Computed values

| crystal | system | theory | remark | C_Q(¹⁷O) [MHz] |
|---|---|---|---|---|
| low-density non-crystalline InGaZnO₄ (mass density 5.24 g/cm³) | O atom (bonded to 2 Ga and 1 Zn; 2.65 Å from the defect) at interstitial H (charge +1; as a hydroxyl; nearest metals Ga at 2.4 Å, Zn at 2.5 Å, Ga at 2.7 Å, Ga at 3.4 Å and Zn at 3.5 Å) | HSE06 on r2SCAN geometries | such values missed their lab check; a learned potential made the glass | 6.03 |